First-principles data

Crystal, Method, Sm 5d contribution to N(E_F) in states per eV per Sm atom, Co 3d contribution to N(E_F) in states per eV per Co atom, P 3p contribution to N(E_F) in states per eV per P atom
ThCr2Si2-type SmCo2P2, DFT (r2SCAN), 0.36, 0.53, 0.18